Calculated properties

clean TiN(100) surface, reaction C5H9O2* → C5H9O* + O* at a full inhibitor layer of pivalic acid (bound by tBuCOOH → C5H9O2* + ½ H2; 3.9 per nm²), lateral cell area: 1.78 nm²
functional: RPBE//r2SCAN+rVV10
remark: r2SCAN+rVV10 missed its lab check on layers' densities and losses; the products may lie far above their lowest places
ΔE_rxn to the adsorbed products: 2.08 eV

a-HfO2 (6.7 OH/nm²), HfCl4 adsorbed on a full inhibitor layer of butyl(dimethylamino)dimethylsilane (bound by SiMe2(nBu)(NMe2) + H* → SiC6H15* + C2H7N; 2.5 per nm²), less one molecule per cell,, 1.19 nm² periodic slab, gas held at 10 Pa
functional: transition-state theory on rev-vdW-DF2//r2SCAN+rVV10
remark: not checked against measurements; one patch of a glass that a learned potential made; with estimated vibrations
base-10 logarithm of the equilibrium fractional coverage of the intact adsorbate at 250 °C, without reactions: -0.5

bare W(110) surface, reaction C2H6Si* → CH3* + CH3Si* at a full inhibitor layer of dichlorodimethylsilane (bound by SiMe2Cl2 → SiC2H6* + 2 Cl*; 2.0 per nm²), lateral cell area: 1.48 nm²
functional: rev-vdW-DF2//r2SCAN+rVV10
remark: r2SCAN+rVV10 missed its lab check on layers' densities and losses; other bonds change too; the products may lie far above their lowest places
ΔE_rxn to the adsorbed products: -0.08 eV

bare Mo(110) surface, reaction [C3H4F3S]* + MoCl5 → Cl* + [C3H4F3S]MoCl4 at a full inhibitor layer of CF3C2H4SH (bound by CF3C2H4SH → C3H4SF3* + ½ H2; 5.9 per nm²), 1.54 nm² periodic slab, gas held at 10 Pa
functional: transition-state theory on optB88-vdW//r2SCAN+rVV10
remark: not checked against measurements; a structure isn't fully relaxed; from a constrained structure, not a true saddle; the final products' energy is unknown; the top may be a constrained point on the way into the layer; with estimated vibrations
log₁₀ of the net reaction rate per surface site (s⁻¹) at 250 °C, side reactions ignored: -49.5
log₁₀ of the net reaction rate per surface site (s⁻¹) at 400 °C, side reactions ignored: -38.7
log₁₀ of the net reaction rate per surface site (s⁻¹) at 550 °C, side reactions ignored: -31.7

amorphous Si3N4 with 4.3 NH2 and 4.3 NH per nm², reaction C2H2N3* + H2O → triazole + OH* at a full inhibitor layer of 1,2,4-triazole (bound by triazole + NH2* → C2H2N3* + NH3; 3.4 per nm²), 1.16 nm² cell, gas at 10 Pa
functional: transition-state theory on optB88-vdW//r2SCAN+rVV10
remark: r2SCAN+rVV10 missed its lab check on layers' densities and losses; a higher saddle may lie on the way; a lower path may exist; its edge-sharing tetrahedra may be unusually reactive; one patch of a glass that a learned potential made; the loss may only thin the layer; the slab has a lower form
log₁₀ of the net reaction rate per surface site (s⁻¹) at 150 °C, side reactions ignored: -18.4
log₁₀ of the net reaction rate per surface site (s⁻¹) at 250 °C, side reactions ignored: -14.9
log₁₀ of the net reaction rate per surface site (s⁻¹) at 350 °C, side reactions ignored: -12.5
log₁₀ of the net reaction rate per surface site (s⁻¹) at 450 °C, side reactions ignored: -10.8

wurtzite CoO(0001) with 5.7 bridging OH per nm² (a model of cobalt's native oxide), tetrakis(dimethylamido)hafnium adsorbed on a full inhibitor layer of ethanol (bound by EtOH + OH* → C2H5O* + H2O; 5.7 per nm²), less one molecule per cell,, 1.40 nm² cell
functional: r2SCAN+rVV10
remark: not checked against measurements
E_ads of the molecule (negative = bound): -0.67 eV

bare W-terminated WC(0001), MoO2Cl2 adsorbed on a full inhibitor layer of (dimethylamino)trimethylsilane (bound by SiMe3(NMe2) → SiC4H12N* + CH3*; 1.1 per nm²), 0.88 nm² periodic slab, gas held at 10 Pa
functional: transition-state theory on optB88-vdW//r2SCAN+rVV10
remark: not checked against measurements; with estimated vibrations
base-10 logarithm of the equilibrium fractional coverage of the intact adsorbate at 400 °C, without reactions: 0.0

Si(100)-(2×1), with one H on each dimer atom, carrying the product of Si-H* + MoO2Cl2 → Si-MoO2Cl* + HCl (with one of its O inserted into a bond of the surface), H2 adsorbed, lateral cell area: 1.18 nm²
functional: r2SCAN+rVV10
remark: not checked against measurements; a structure isn't fully relaxed; the precursor's own reaction is doubtful
E_ads of the molecule (negative = bound): -0.22 eV